When orthorhombic NbNi₂O₃F₃ [No. 31] is calculated with r2SCAN+U, the enthalpy of formation is -2.46 eV atom⁻¹.

When AsHBr2 [P21/c] is calculated with r2SCAN+D4, the magnetization M is 0.00 Bohr magnetons per atom.

When PdCl2 [P42/m] is calculated with HSE06, the calculated VBM–CBM gap is 2.08 eV.

We ran r2SCAN+rVV10 on monoclinic Y₂ICl₂ [No. 12] and found that its volumetric mass density is 4.33 g/cm³, its decomposition energy (negative if stable) is 30 meV/atom and its cohesive energy E_c is 4.47 eV atom⁻¹.